First-principles data

r2SCAN meta-GGA predicts that CrRh2 [I4/mmm, #139] has an average Bader volume per Cr atom of 10.0 Å³ and an average Bader volume per Rh atom of 15.3 Å³. r2SCAN+U gives MnSb3(PO4)4 [Pm, #6] a Mn spin moment magnitude (with SOC) of 3.62 Bohr magnetons and a net spin magnetisation including spin-orbit coupling of 4.16 μB per formula unit. r2SCAN+rVV10 gives C6H16N2O10Te2V2 [P-1, #2] a bulk-to-shear modulus ratio of 1.86, a P-wave velocity V_P of 4.26 km s⁻¹, a shear wave velocity of 2.38 km s⁻¹, an average elastic wave velocity v_m of 2.65 km s⁻¹, a Debye temperature T_D of 369 K and a minimum lattice thermal conductivity κ_min of 1.1 W m-1 K-1. r2SCAN meta-GGA predicts that Ca6ZrS8 [Fm-3m, #225] has a mean Bader charge on calcium atoms of 1.52 e, a mean Bader charge on zirconium atoms of 2.24 e and a mean Bader charge on sulfur atoms of -1.42 e. r2SCAN meta-GGA gives La2WN4 [Fddd] a slope of E_g versus pressure of 5.4 meV/GPa, a computed dE_g/d ln V of -0.63 eV, a computed volume deformation potential of the minimum direct band gap of -1.25 eV and a modulus of hydrostatic compression of 117 GPa. HSE06 hybrid DFT gives TlCr2Te4 [R-3m] a computed E_gap of 0.00 eV. r2SCAN meta-GGA gives Zr4CoP [P4/mcc, #124] an ε_2^inter(0.5 eV) of 95, an ε_2^inter(0.75 eV) of 57, an ε_2^inter(1 eV) of 45, an ε_2^inter(1.25 eV) of 36, an ε_2^inter(1.5 eV) of 28 and an ε_2^inter(2 eV) of 21. r2SCAN meta-GGA gives BCBF (BaCa(BO3)F) [Cm, #8] an electron effective mass m_e* at 13° from the (001) normal of 0.52 m₀, an electron mass parallel to the b-axis of 0.59 m₀ and an electron m* at 13° relative to the a axis of 0.62 m₀. r2SCAN meta-GGA predicts that Ta6CrAl [Pm-3, #200] (remark: metallic, and in good metals electrons carry most of the heat) has a bulk-to-shear modulus ratio of 2.02, a P-wave velocity V_P of 4.68 km s⁻¹, a shear wave velocity of 2.56 km s⁻¹, an average elastic wave velocity v_m of 2.85 km s⁻¹, a Debye temperature T_D of 329 K and a minimum lattice thermal conductivity κ_min of 0.82 W m-1 K-1. r2SCAN meta-GGA gives Fe6GaSi [P4/mmm, #123] an ω_p of 3.87 eV, an rms band velocity at the Fermi level of 4.03 ×10⁵ m/s, a ρλ of 14.9 ×10⁻¹⁶ Ω m², a ħω_p,min of 3.80 eV, a maximum plasma energy ħω_p of 3.91 eV and a ρλ product along the best axis of 14.4 ×10⁻¹⁶ Ω m². r2SCAN meta-GGA gives Sc3Ir5Si2 [P4/mbm, #127] a real part of the relative permittivity at 633 nm of 8.5 and an ε″(633 nm) of 15. r2SCAN+rVV10 predicts that aluminum monoselenide (AlSe) [C2/m, #12] has a m_dh* of 2.0 m₀, an effective density of states at the valence band edge at 300 K of 7.2e+19 cm⁻³ and an E(VB) − E(VB−1) of 0.40 eV. r2SCAN meta-GGA predicts that Ti2Ni [I4/mmm, #139] has a K_0 of 152 GPa. r2SCAN meta-GGA gives PuRu2Sn [Fm-3m, #225] a first-neighbor distance r(Pu–Ru) of 2.86 Å and a first-neighbor distance r(Ru–Sn) of 2.86 Å. r2SCAN meta-GGA predicts that Li4CuZnGa2 [P-4m2, #115] has a size of the Zn NMR quadrupolar coupling C_Q of 0.498 MHz, a highest nuclear quadrupole resonance frequency of zinc of 0.149 MHz, an electric field gradient V_zz at Ga of -0.71 ×10²¹ V/m², an asymmetry parameter η of the Ga EFG tensor of 0.78, a size of the Ga NMR quadrupolar coupling C_Q of 2.93 MHz and a highest nuclear quadrupole resonance frequency of gallium of 1.61 MHz. r2SCAN meta-GGA gives NaCu(CO3)2 [R-3, #148] an electron eff. mass (ab plane) of 8.7 m₀ and an electron effective mass along c of 36 m₀. r2SCAN meta-GGA predicts that NaSc2PaS6 [R3, #146] has an E_f of -1.92 eV per atom. r2SCAN meta-GGA predicts that La9Al3N2 [P-3m1, #164] has a worst-axis ρ_0λ of 27.7 ×10⁻¹⁶ Ω m² and a transport spin polarisation of -9 %. r2SCAN+rVV10 gives C8H8N2S [P-1, #2] an occupation n_3p per S atom of 3.6 and a centre of gravity of the occupied S 3p states with respect to the top of the valence band of -3.71 eV. r2SCAN+U shifted to the HSE06 gap gives LiCoFeO4 [Imma] an optical absorption edge at 1 μm⁻¹ (direct transitions only) of 3.09 eV, a computed onset energy in excess of the band gap E_g of 0.15 eV, an optical absorption edge at 10 μm⁻¹ (direct transitions only) of 3.47 eV, a direct-transition absorption coefficient α(589 nm) of 0.00 per μm and a photovoltaic efficiency limit of a 0.5 μm film from direct optical transitions of 3.4 %. r2SCAN+U+rVV10 gives CoU2F10·8H2O [P21/c] an E_f of -2.00 eV per atom. r2SCAN+rVV10 predicts that CsScP2Se3S4 [C2] has an occupation n_3p per S atom of 4.6 and a centre of gravity of the occupied S 3p states with respect to the top of the valence band of -2.14 eV. r2SCAN+rVV10 predicts that Cs2LiScAs2 [Ibam, #72] has a computed E_gap of 1.34 eV. r2SCAN meta-GGA predicts that Rh3PdGe2 [Pmc21] has a worst-axis ρ_0λ of 25.2 ×10⁻¹⁶ Ω m².